Calculated properties

Ti₃Ba₄O₁₀ (No. 42); DFT (r2SCAN); magnetic moment 0.00 μB per atom
HfNi6Pt4ZnAl8 (I4/mmm); DFT (PBEsol); magnetic moment 0.00 μB per atom
Sr₂C₁₃O₂ (No. 150); r2SCAN+rVV10; magnetic moment 0.00 μB per atom
RuSr₂TlO₆ (No. 14); DFT (r2SCAN); magnetic moment 0.00 μB per atom
Fe(NO₃)₂ (iron(II) nitrate) (No. 61); r2SCAN+U+rVV10; magnetic moment 0.44 μB per atom
In₅Zn₇N₈ (No. 156); r2SCANh; magnetic moment 0.00 μB per atom
Cu₃Ca₂Ba₂O₈ (No. 139); DFT (r2SCAN); magnetic moment 0.00 μB per atom
löllingite (iron diarsenide); r2SCAN+rVV10; magnetic moment 0.00 μB per atom